First-principles data

Task: estimate the RPBE result for a sheet of InGa2Sb3Te9 (remark: doubtful: it includes the strain energy of another functional's geometry).
Answer: energy of formation -0.1 eV/atom

Task: estimate the PET-OMat-S (machine-learned potential) result for Zn2SeS [Pmn21].
Answer: energy of formation -0.8 eV/atom

Task: estimate the LDA result for Ge4SSe2Te [Pm].
Answer: energy of formation -0.3 eV/atom

Task: estimate the LDA result for Ga₄AlIn₃O₁₂ [R3, rhombohedral] (remark: doubtful: it includes the strain energy of another functional's geometry).
Answer: energy of formation -2.2 eV/atom

Task: estimate the PBEsol result for RhPbBi [Ima2, orthorhombic].
Answer: energy of formation -0.1 eV/atom

Task: estimate the vdW-DF-C09 result for Zr2HfTiGe4Si4 [C2] (remark: doubtful: it includes the strain energy of another functional's geometry).
Answer: energy of formation -0.6 eV/atom

Q: What does PBEsol give for a two-dimensional crystal of In₂TeS?
A: The energy of formation is -0.4 eV/atom.

Q: What does r2SCAN give for CsNa₂BO₃ [Pmmn, orthorhombic] (remark: doubtful: it includes the strain energy of another functional's geometry)?
A: The energy of formation is -2.2 eV/atom.

Task: estimate the PET-OMat-S (machine-learned potential) result for Sc₅InN₆ [C2/m, monoclinic].
Answer: energy of formation -1.6 eV/atom

When Ga2S3 (Cc) is measured, the formation enthalpy is -122.8 kcal/mol, or -1.065 eV/atom (298 K).
Task: estimate the PET-OMat-S (machine-learned potential) result for α′-Ga₂S₃ [Cc, monoclinic].
Answer: energy of formation -0.7 eV/atom

Task: estimate the WC result for Ni₃Cu₂Al₅ [P4/mmm, tetragonal] (remark: doubtful: it includes the strain energy of another functional's geometry).
Answer: energy of formation -0.5 eV/atom

Q: What does PBEsol give for AgInW₂O₈ [P2/c, monoclinic]?
A: The energy of formation is -1.8 eV/atom.

As measured, AlN (P63mc) has a formation enthalpy of -318 kJ/mol, or -1.65 eV/atom (hexagonal, 298.15 K).
Q: What does PBE+D2 give for wurtzite AlN [P63mc] (remark: doubtful: it includes the strain energy of another functional's geometry)?
A: The energy of formation is -1.5 eV/atom.

Q: What does PBE give for YAl₃P₃N [Cm, monoclinic]?
A: The energy of formation is -0.9 eV/atom.

Task: estimate the SevenNet-l3i5 (machine-learned potential) result for half-Heusler TiNiSi.
Answer: energy of formation -0.8 eV/atom

Q: What does LDA give for Hf₃S₅Te [R3, rhombohedral] (remark: doubtful: it includes the strain energy of another functional's geometry)?
A: The energy of formation is -1.5 eV/atom.